Computed values

We ran DFT-PBE on In4P2AsSb (Pmm2, No. 25) (+1.5% uniaxial strain along [010]) and found that its energy relative to the unstrained cell is 1.209 meV/atom and its uniaxial stress, positive in tension is 0.943 GPa.
We ran DFT-PBEsol on ScInGa2O6 (P-3m1, No. 164) (-2% biaxial strain in the (0001) plane) and found that its energy relative to the unstrained cell is 9.772 meV/atom and its mean in-plane stress, positive in tension is -6.891 GPa.
We ran GFN1-xTB (tight binding) on WMoS2Se2 (P-6m2) (+1% biaxial strain in the (0001) plane, other dimensions held) and found that its energy relative to the unstrained cell is 2.199 meV/atom and its mean in-plane stress, positive in tension is 1.895 GPa.
We ran SevenNet-0 (machine-learned potential) on InBAl2As4 (Pm, No. 6) (-1.6% uniaxial strain along [100]) and found that its energy relative to the unstrained cell is 1.094 meV/atom and its uniaxial stress, positive in tension is -0.965 GPa.
When Fe4Co (Fmmm) (-2% uniaxial strain along [010]) is calculated with MEAM (force field), the energy relative to the unstrained cell is 3.153 meV/atom and the uniaxial stress, positive in tension is -4.243 GPa.
When a sheet of Bi2Te2Se (+2.4% biaxial strain in its plane) is calculated with MACE-MPA-0 (machine-learned potential), the energy relative to the unstrained cell is 7.811 meV/atom and the mean in-plane stress, positive in tension is 1.508 N/m.
We ran DFT (r2SCAN) on HfZrO4 (P-4m2, No. 115) (-3% biaxial strain in the (001) plane) and found that its energy relative to the unstrained cell is 40.60 meV/atom and its mean in-plane stress, positive in tension is -19.88 GPa.
We ran MACE-MPA-0 (machine-learned potential) on delafossite AgTaN2 (R-3m, No. 166) (+2% biaxial strain in the (0001) plane, other dimensions held) and found that its energy relative to the unstrained cell is 13.08 meV/atom and its mean in-plane stress, positive in tension is 7.063 GPa.